Simulation summary

Within r²SCAN+rVV10, an Y2C(10-14)/CaS(100) stack (remark: this method failed a lab check: work of separation) is found to have a work of separation of 0.602 J/m². Within r²SCAN+rVV10, a CuBr(110)/CuInSe2(110) stack is found to have a work of separation of 0.663 J/m², a shortest distance across of 2.32 Å and an interface dipole of 0.00440 eV. a Ti(10-10)/AgInO2(01-12) stack was studied in r²SCAN+rVV10, where its shortest distance across equals 1.85 Å and its interface dipole equals -0.450 eV. a BiOCl(001)/La2TiO5(100) stack was studied in r²SCAN+rVV10, where its work of separation equals 0.815 J/m², its shortest distance across equals 2.42 Å and its interface dipole equals 1.57 eV. Within HSE06 + SOC, the SiGe (96.875% Ge)–Si heterointerface (substrate: Si(001)) is found to have an electron barrier from the first layer into the second of -0.375 eV, a hole barrier from the first layer into the second of 1.02 eV, a calculated first layer's gap of 0.483 eV and a calculated second layer's gap of 1.12 eV. monolayer MoO3 stacked on monolayer MoSi2N4 was studied in r²SCAN+rVV10 (remark: unreliable, as it has next to no gap), where its binding energy equals 15.6 meV/Å² and its spacing equals 2.89 Å. Within r²SCAN+rVV10, a Pt6Si5(001)/NbGa3(101) stack is found to have a work of separation of 3.05 J/m², a shortest distance across of 2.39 Å and a contact potential of 0.613 eV. Within r²SCAN+rVV10, Fm-3m Ag(110) on Fm-3m CaO(100), fit 2 is found to have a shortest distance across of 2.50 Å and an interface dipole of 1.51 eV. a film of MgF2(101) on CoF2(101) was studied in r²SCAN+rVV10 with HSE06 band edges, where its valence offset (film less substrate) equals -3.06 eV and its conduction offset (film less substrate) equals 1.60 eV. Within r²SCAN+rVV10 with HSE06 band edges, Fm-3m Pt(111) on F-43m CdS(111)B, fit 2 (remark: this method failed a lab check: a barrier's change between two metals on one substrate) is found to have an electron barrier of 0.181 eV and a hole barrier of 1.93 eV. Experimentally, Pt on CdS has a Schottky barrier for electrons of 1.1 eV (300 K, n-type, highest reported value). Within r2SCAN, a dilute alloy of Bi in Cu is found to have a slope of the stacking-fault energy of -8.45 mJ/m² per at.%, a stacking-fault energy of the pure metal of 51.1 mJ/m² and a volume added per dissolved atom of 16.3 Å³. Within r2SCAN, CoLaSi (P4/nmm, No. 129) is found to have a largest atomic moment of 0.84 μB, a magnetisation of 0.00 T, a size of the spin polarisation at Fermi level of 0.00 % and a lead of parallel spins over the best other order of -4 meV per magnetic atom.